DFT results

Within PBEsol, ordered Mg0.2Cd0.4Zn0.4Se [Imm2] is found to have an electron effective mass of 0.10 electron masses.
Within HISS, Fr2CuAgS4 [Amm2] is found to have an electron effective mass of 0.72 electron masses.
Within HSE06, Ga3Al3P4As2 [P3m1] is found to have an electron effective mass of 0.34 electron masses.
Within r²SCAN+D3(BJ), ordered In0.5Ga0.5BN2 [I-42m] is found to have an electron effective mass of 0.28 electron masses.
Within EV93, Al2Ge2O7 [C2/m] is found to have an electron effective mass of 0.37 electron masses.
Within r2SCAN, Sr2PbO4 [I4/mmm] is found to have an electron effective mass of 0.41 electron masses.
ordered MgSiP1.5As0.5 [C2] was studied in PBEsol, where its electron effective mass equals 0.35 electron masses.
Within AK13, ZrSi3C4 [P-4m2] (remark: doubtful) is found to have an electron effective mass of 0.61 electron masses.
Within MS2, ZrAuGa [F-43m] is found to have an electron effective mass of 0.37 electron masses.
Within PBEsol, ordered Zn0.25Cd0.25Hg0.5S [I-4] is found to have an electron effective mass of 0.05 electron masses.
Within r²SCAN+D3(BJ), Ga2Si2O7 [C2/m] is found to have an electron effective mass of 0.40 electron masses.
Within r2SCAN, K2CdSnO4 [I-4] is found to have an electron effective mass of 0.39 electron masses.